r2SCAN linear response predicts that Cu2La2O5 (No. 55) has a magnon speed by linear response of 173.2 km/s.